Computed values

When Ag4AsF [R-3m, No. 166] (external pressure of 2.5 GPa) is calculated with r²SCAN, the density of states N(E) averaged over approximately EF ± 0.2 eV is 0.154 states/eV per atom.